First-principles data

Sr3Mg2Ag7 (R-3m)
functional: DFT-r2SCAN
colour CIELAB (L*): 91
colour CIELAB (a*): 0.00
colour CIELAB (b*): 3
colour CIELAB (C*): 3